DFT results

With HSE12s, we obtain for AlAgY(11$\bar{2}$0) in P$\bar{6}$m2 (4.6 Å film) (remark: doubtful: the cells may differ in a second way, such as a distortion that only some of them made, so their differences needn't come from the stated change) a work function of 3.65 eV.

With MS-PBEl, we obtain for a thin (100)-oriented layer of InPt$_2$Mg (about 8 Å thick ({110} on the underlying tetragonal axes), with Sn for the outermost In) a work function of 4.16 eV.

Calculations on CuPd$_2$Pt(0 0 1) in Cmcm (9.6 Å film) with PBEsol yield a work function of 5.37 eV.

With HSE06, we obtain for AgNiSr$_3$(0 1 0) in C2/m (8.2 Å film) (remark: doubtful: the cells may differ in a second way, such as a distortion that only some of them made, so their differences needn't come from the stated change) a work function of 2.37 eV.

Calculations on Sn$_4$Au(1 1 0) in I4$_1$/a (8.8 Å film) with PBEsol yield a work function of 4.12 eV.

With r²SCAN, we obtain for Zn$_2$Pd$_3$Pt$_2$(1 0 0) in C2/m (4.4 Å film) a work function of 4.78 eV.

Calculations on FeTi$_4$(1 0 0) in I4/m (3.5 Å film) with r2SCAN+rVV10 yield a work function of 3.49 eV.

With HSE06, we obtain for PdRhO$_2$(10$\bar{1}$0) in R$\bar{3}$m (4.4 Å film) a work function of 6.20 eV.

With PBEsol, we obtain for Al$_3$Ni$_2$PdHf$_3$(10$\bar{1}$0) in P$\bar{6}$2m (18.0 Å film) a work function of 4.01 eV.

With r²SCAN, we obtain for Ni$_5$Ge(0 1 0) in Cmmm (5.2 Å film) a work function of 4.93 eV.

With PBEsol, we obtain for Eu$_2$PBr(11$\bar{2}$0) in R$\bar{3}$m (8.4 Å film) a work function of 2.64 eV.

With vdW-DF-C09, we obtain for GaNi$_2$La$_2$(0 1 0) in C2/c (8.2 Å film) a work function of 2.51 eV.

With PBEsol, we obtain for GaPtCoMn(1 1 0) in F$\bar{4}$3m (8.4 Å film) a work function of 4.82 eV.

With HSE06, we obtain for GaIn$_2$Mg$_6$(10$\bar{1}$0) in P$\bar{6}$2m (13.9 Å film) a work function of 3.93 eV.

With vdW-DF-cx, we obtain for S substituting for Se in a sheet of TaSe2 (1 in 24) a work function of 5.68 eV.

With vdW-DF2, we obtain for a thin (010)-oriented layer of Ga$_3$NiMg$_2$ (about 8 Å thick (on the ordered crystal's own axes), with Cd for the outermost Mg) a work function of 4.52 eV.